InBiPb₂S₅ [Cmc2₁], using the Ba₂BiInS₅ cell parameters
functional: M08-HX
computed energy band gap: 4.25 eV

Nb4Co3Ni3Cu2 [Pm], on the lattice of Nb4Co3Ni3Al2
functional: HSE06
computed energy band gap: 0.00 eV

HfZr4Zn5 [P4/mmm], -1.6% uniaxial strain along [100]
functional: HSEsol+SOC
computed energy band gap: 0.00 eV

Ge₅Si₂ [R3m], at 6 GPa
functional: PBEsol
computed energy band gap: 0.25 eV

C10H10Br2O2 [Cc], at 2 GPa
functional: r2SCAN0
computed energy band gap: 3.45 eV

SnAu₂Sb [P4/mmm], +1.6% [110] uniaxial strain
functional: r²SCAN
computed energy band gap: 0.00 eV

NbTaK₂O₆ [Cm]
functional: evGW0@r2SCAN
computed energy band gap: 3.78 eV
expt.: KTa0.5Nb0.5O3 (alloy): band gap = 3.6 eV

Mo₂V₂Se₃Te₅ [Cm], at 8 GPa
functional: r2SCAN+rVV10
computed energy band gap: 0.00 eV

Al₃Ga₃InAs₇ [R3m], using the InGa₃Al₃P₇ cell parameters
functional: HSE06
computed energy band gap: 1.41 eV

CsGeBiI6 [P312]
functional: PBEsol
computed energy band gap: 2.38 eV

CdZrN2 [I41/amd], +1.5% uniaxial strain along [001]
functional: r²SCAN
computed energy band gap: 0.85 eV

Lu₂Ba₂S₅ [Ima2]
functional: HSE06
computed energy band gap: 3.02 eV